DFT results

ScSrTe4Y (P2/m) by r2SCAN -> computed energy band gap 0.95 eV
Ca2PtPd (P4/mmm) by HSE12s -> bulk modulus 63 GPa
Pd2PtTi (P4/mmm), on the lattice of HfPtPd2 by HSE06 (remark: doubtful: the average over energy may be far from the value at the Fermi level itself, and can even change the other way) -> density of states N(E) averaged over approximately E_F ± 0.2 eV 0.184 states/eV per atom, ⟨v_F⟩ 4.987 10⁵ m/s
Mg2AgInS4 (I-42m) by PBEsol -> m_h* (harmonic average over directions) 0.521 m₀, G_VRH 16.70 GPa, Hill Young's modulus E_H 45.83 GPa, elastic constant C11 73.74 GPa, elastic constant C12 55.29 GPa
CaSe4W (I4_1/a) by PBEsol -> m_h* (harmonic average over directions) 0.871 m₀, G_VRH 9.85 GPa, Hill Young's modulus E_H 27.13 GPa, elastic constant C11 62.52 GPa, elastic constant C12 30.82 GPa
CNb2STe (Cm) by HSE06+D3(BJ) -> mean atomic volume 16.4 Å3/atom
AuSbSn (P3m1) by vdW-DF-cx -> density of states N(E) averaged over approximately E_F ± 0.2 eV 0.458 states/eV per atom, ⟨v_F⟩ 10.99 10⁵ m/s, G_VRH 16.06 GPa, Hill Young's modulus E_H 44.73 GPa, elastic constant C11 88.72 GPa, elastic constant C12 48.80 GPa
Cu2GaNi2Zr (Imm2) by r2SCAN -> mean atomic volume 13.2 Å3/atom
F3O3Rb3Te (R3), on the lattice of Cs3TeO3F3 by HSE06+BSE -> binding energy of the first direct exciton 2.860 eV, lowest dipole-allowed exciton energy 2.382 eV
K3Ta2PO9 (P-3m1) by PBEsol -> ΔE_f -2.41 eV per atom
GeNiPtSi (Pmn2_1) by vdW-DF-C09 (remark: doubtful: it includes the strain energy of another functional's geometry) -> ΔE_f -0.47 eV per atom
InSiTe3 (P-31m), +2.4% biaxial strain in the (0001) plane by HSE06+D3 -> mean atomic volume 32.5 Å3/atom
Ge3Mo8Si (P422) by MACE-MPA-0 (machine-learned potential) (remark: without LO-TO splitting) -> highest phonon wavenumber at q = 0 (without LO–TO splitting) 287 1/cm
CsO2Sc (P6_3/mmc) by PBEsol (remark: without LO-TO splitting) -> highest phonon wavenumber at q = 0 (without LO–TO splitting) 557 1/cm
C3Si7 (I-4m2) by GFN1-xTB (tight binding) (remark: without LO-TO splitting) -> highest phonon wavenumber at q = 0 (without LO–TO splitting) 727 1/cm
TiGe3O8 (P2/m) by PBEsol (remark: without LO-TO splitting) -> highest phonon wavenumber at q = 0 (without LO–TO splitting) 809 1/cm
Ag4MgP2 (P4_2/mnm) by PBEsol -> density of states N(E) averaged over approximately E_F ± 0.4 eV 0.143 states/eV per atom, G_VRH 25.73 GPa, Hill Young's modulus E_H 70.59 GPa, elastic constant C11 124.9 GPa, elastic constant C12 75.29 GPa, elastic constant C13 73.74 GPa
bcc Ba, +1.5% biaxial strain in the (001) plane by mBEEF -> density of states N(E) averaged over approximately E_F ± 0.2 eV 1.327 states/eV per atom, ⟨v_F⟩ 3.560 10⁵ m/s, ΔE vs. the undeformed cell 0.458 meV atom⁻¹, mean biaxial stress (tension positive) 0.161 GPa
BaGaIrSr (R3m) by PET-MAD-S 1.6 (machine-learned potential) -> mean atomic volume 34.6 Å3/atom
Al2GaN2P (Cm) by MGGAC -> m_h* (harmonic average over directions) 0.441 m₀
Fe4SbAs (Imma) by r2SCAN -> magnetic moment per atom 1.81 Bohr magnetons per atom
Ta2Mn (I4/mcm) by r2SCAN -> mean atomic volume 16.1 Å3/atom
CuIrMg4 (I422), at 10 GPa by HISS -> computed energy band gap 0.00 eV
Ag7Sn (Fm-3m), +1.5% biaxial strain in the (111) plane by PBEsol -> lowest q = 0 optical phonon frequency ν_opt (minus sign if imaginary) 60.10 1/cm
Pb3Se5Sn2 (R-3m) by PBEsol -> mean atomic volume 27.5 Å3/atom
OPb (P6_3mc) by LDA (remark: without LO-TO splitting) -> highest phonon wavenumber at q = 0 (without LO–TO splitting) 505 1/cm
Y2S (P63mc) by r2SCAN+SOC -> ΔE_f -1.52 eV per atom
Mg2Zn3Al (R-3m), -1.6% biaxial strain in the (0001) plane by r2SCAN (remark: doubtful) -> ΔE vs. the undeformed cell 3.141 meV atom⁻¹
CMgMnNi2 (P4/mmm) by PET-OMat-S (machine-learned potential) (remark: not the ground state) -> elastic constant C44 79.29 GPa, VRH Poisson's ratio 0.259, polycrystalline longitudinal sound velocity 6.651 km s⁻¹, transverse elastic wave velocity in the polycrystal 3.791 km s⁻¹, θ_D^el 560.7 K
Cl4I2Rb2Se (I4/m) by TASK -> computed E_g (direct) 2.431 eV
Ag2CuW (Pmmm) by PBEsol -> mean atomic volume 15.1 Å3/atom
VCrPt4 (Pmmm) by HSE06 (remark: doubtful: the cells may be in different spin or electronic states, so their differences needn't come from the stated change) -> maximum local spin moment 3.421 Bohr magnetons